Calculated properties

Calculations on a Si–Mg defect pair (Si_N–Mg_Si) in beta-trisilicon tetranitride (charge +3, on the N site with 3 Si at 1.73 to 1.74 Å, atom: Mg with 6 N at 2.24 to 2.82 Å and 2 Si at 2.89 Å, part of the defect) with r2SCAN (remark: the vacancy's electrons may be shared out unevenly) yield a ground-state partial charge on magnesium from Bader analysis of 1.69 e.
With r²SCAN on r²SCAN+rVV10 geometries, we obtain for a surface Mg atom (bonded to 5 O, and to Al of the adsorbate; 0.1 Å below the adsorbate-free surface's top heavy atom; one of 2 alike) beside the adsorbed product of the step AlMe3 → AlMe2* + Me* on bare, unpassivated (100) MgO (adsorbate coverage of 0.71 per nm²) (remark: the product may have lower forms) an initial-state Bader charge of Mg (no core hole) of 1.65 e, a net Bader charge of the core-ionized magnesium atom, core-hole charge included of 2.24 e and a range (max − min) of Mg 2p3/2 shifts over like atoms in the initial-state approximation of 0.07 eV.
Calculations on a Ti–Mg defect pair (Ti_Hf–Mg_Hf) in hafnium zirconate [No. 7] (polar orthorhombic phase, Hf and Zr in alternate (001) planes, charge 0, atom: Mg with 7 O at 2.00 to 2.56 Å, part of the defect) with r2SCAN yield a ground-state partial charge on magnesium from Bader analysis of 1.70 e.
With r2SCAN, we obtain for Mg on Al's site in RhAl [Pm-3m] a net Bader charge of magnesium of 1.61 e, a local magnetic moment on Mg of 0 μ_B, a V_rel of 1.8 Å³, a shortest Mg-Rh interatomic distance of 2.62 angstrom and a shortest Mg-Al interatomic distance of 2.97 angstrom.